Calculated properties

Calculations on the reactant complex of the gas-phase reaction Hf(CH3)2Cp2 + HOSiH2OSiH2OH → Hf(OSiH2OSiH2OH)(CH3)Cp2 + CH4 (singlet; second reactant: a molecular model of a pair of neighbouring silanols; surface modeled: silica) with ωB97X-D3(BJ) yield a Hf–C separation for the bond that undergoes scission in the reaction of 2.28 Å, a MBO of the Hf–C bond that breaks in the reaction of 1.00, a H–O separation for the bond that undergoes scission in the reaction of 0.97 Å, a MBO of the H–O bond that breaks in the reaction of 0.85, a distance between the Hf and O atoms that become bonded in the reaction of 3.95 Å and a Hf-O MBO (bond formed on reaction) of 0.03. Calculations on initially bare monoclinic ZrO2(-111), after adsorbing 3.0 HCl per nm² (1.33 nm² cell) with r2SCAN+rVV10 (remark: from a provisional projection) yield an average H–O ICOHP of added H bonded to 1 O of -9.18 eV and an avg. H-O bond order from ICOBI, added H on 1 O of 0.76. With r2SCAN, we obtain for Mg3In (space group P63/mmc, no. 194) (at the r2SCAN equilibrium geometry) an average carrier speed at the Fermi level of 10.3 ×10⁵ m/s. With r2SCAN, we obtain for an O atom (bonded to 2 In and 1 Ga; 2.69 Å from the defect) at an O vacancy holding two H (charge 0; as two H on metals; the missing O was bonded to 3 In; nearest metals In at 1.9 Å, In at 2.2 Å, In at 2.3 Å, Zn at 2.9 Å and Zn at 3.2 Å) in amorphous mixed oxide of indium, gallium and zinc in the atomic proportions 4:2:3 (remark: such values missed their lab check; a learned potential made the glass) a ¹⁷O quadrupole coupling C_Q (eQV_zz/h) of 5.07 MHz and an electric-field-gradient (EFG) asymmetry η of 0.51. With PBEsol ΔSCF on r2SCAN+rVV10 geometries, we obtain for a C atom (in a molecule with no bond to the surface; bonded to H, 2 C and Ru; C-C 1.42 Å, C-Ru 2.22 Å; one of 6 alike) of intact adsorbed (benzene)(1,3-cyclohexadiene)ruthenium on amorphous SiO2 with 4.1 OH per nm² (coverage 0.69 per nm²) (remark: its lab check passed, but had no case like this; one small patch, and a learned potential made the glass; the surface is metastable, as it has a lower form) a C 1s core-level binding energy (CLBE, from the surface's pre-adsorption vacuum level, aligned to one measured peak) of 290.19 eV. Calculations on CrO2F3⁻ (aq) (trigonal-bipyramidal geometry, singlet state) with B3LYP-D4/C-PCM with no outer waters yield a maximum harmonic frequency ω_max of 1051 cm^-1. Calculations on the oxygen vacancy near the interface between nitrided SiO2 and the polar faces of 4H-SiC (depth 4.6 Å in a-SiO2 from interface 1, Si-face 4H-SiC(0001)/nitrided SiO2, site bound to 2 Si) with HSE06 (remark: one site in one model; a metastable level; this method missed its lab check) yield a trap energy ET − EV for the +2/+1 transition, with EV of 4H-SiC of 0.50 eV, a +2/+1 transition level below the CBM of 4H-SiC of 2.64 eV, a +2/+1 trap level above the valence band edge of amorphous SiO2 of 3.01 eV and a CTL (+2/+1) depth below the a-SiO2 CBM of 4.46 eV. Calculations on As on Si's site next to interstitial H in 4H-SiC (space group P63mc) (4H polytype, charge +1, spin 1/2, on the quasi-cubic site of Si, about Cs symmetry, nucleus: Si with 4 C at 1.87 to 1.88 Å and 1 H at 2.10 Å, 3.23 Å from the atom with the most spin, mean of 2 alike) with HSE06 (remark: this charge is never the stable one; the isotropic part lacks core polarization) yield an eigenvalue of A(²⁹Si) closest to zero of -32.9 MHz, a ²⁹Si A-tensor principal component of second-largest magnitude of -33.3 MHz and a largest-magnitude principal value of the ²⁹Si hyperfine tensor of -37.0 MHz. Calculations on a 5-layer stack of MoS2 in AbA BcB CaC AcA CaC stacking (sites lettered from the bottom, anions in capitals) with optB86b-vdW (remark: not checked against measurements) yield a lattice constant (fixed at the monolayer value) of 3.161 Å, an interlayer adhesion energy per interface of 25.29 meV/Å², an electrostatic potential offset between vacuum plateaus (top minus bottom) of -118.4 mV and a vertical electric polarisation P_2D (upwards taken as positive) of -1.048 pC/m. With r2SCAN on HSE06 geometries, we obtain for the C_{Si}–V_{Si} complex in Si (charge +1, spin 1/2, about C3v symmetry, nucleus: Si with 3 Si at 2.34 to 2.37 Å, 4.34 Å from the atom with the most spin, mean of 3 alike) (remark: sensitive to the k-mesh) a Voronoi spin population of the atom of 0.011 electrons. With r2SCAN, we obtain for Cu on one Al site paired with F displaced from the center of a second, vacant Al site in Al (space group Fm-3m, no. 225) (supercell with 108 lattice sites) (remark: not checked against measurements; may include binding to the vacancy beside F; may not be converged with the k-mesh; only an order of magnitude, with no vibrational entropy) a base-10 logarithm of the mass-action constant for pair formation at 100 °C (dilute solution, concentrations per host atom) of 2.2 and a base-10 logarithm of the mass-action constant for pair formation at 400 °C (dilute solution, concentrations per host atom) of 1.7. Calculations on an isolated neutral Cd–Te atom pair (lowest state found, E(AB) − E(A) − E(B)) with scalar-relativistic r2SCAN (remark: not checked against measurements) yield a pair potential V(r) at r = 0.8 Å of 705.4 eV, a pair potential V(r) at r = 0.9 Å of 450.9 eV, a pair potential V(r) at r = 1 Å of 286.7 eV, a pair potential V(r) at r = 1.1 Å of 181.8 eV, a pair potential V(r) at r = 1.2 Å of 115.9 eV and a pair potential V(r) at r = 1.3 Å of 74.46 eV. Calculations on P42/nmc tetragonal HfO2, Fe on 18.8% of cation sites, compensating O vacancies on 4.69% of O sites (relaxed lattice parameters and positions (zero stress), one Hf26Fe6O61 SQS, no configurational averaging) with LDA (remark: the same calculation in r2SCAN+rVV10 missed its lab check; the tetragonal cell is distorted, and is tetragonal only on average) yield a ΔE relative to the polar Pca2_1 phase of -26.8 meV per formula unit. Calculations on oxygen vacancy in amorphous In–Ga–O (In:Ga = 1:2) (site-averaged, O coordinated to 2 Ga) with r2SCAN (remark: a learned potential made the glass; not checked against measurements) yield an energy relative to the mean O site, charge state +2 of -0.40 eV. Calculations on an O atom (of a hydroxyl; neighbours In at 2.13 Å (which has 6 O), Ga at 2.20 Å (5 O), In at 2.25 Å (5 O); H at 0.972 Å; 0.97 Å from the defect) at interstitial H (charge +1; as a hydroxyl; nearest metals In at 2.8 Å, Ga at 2.9 Å, In at 2.9 Å, In at 3.1 Å and In at 3.1 Å) in amorphous ternary oxide containing indium and gallium in a mole ratio of 3 to 1 (spectral broadening 1 eV, measured ZnO peak used as the energy calibration standard) with r2SCAN with a full core hole (remark: such values missed their lab check; a learned potential made the glass; includes a lasting rearrangement of the glass) yield an O K-edge onset energy (σ = 0.25 Mb) of 533.77 eV, a centroid energy of the O K-edge absorption spectrum between 528 and 548 eV of 539.19 eV, a position of the 1st of 3 absorption peaks at the O K edge of 536.3 eV, a hν at the 2nd of 3 O K-edge absorption maxima of 538.7 eV and a hν at O K-edge XAS peak 3 of 3 of 541.6 eV. Calculations on an isolated pair of neutral As and Kr atoms (lowest electronic state found) with scalar-relativistic r2SCAN yield a HOMO level at 3.5 Å separation of -6.10 eV and a HOMO level at 3.75 Å separation of -6.20 eV.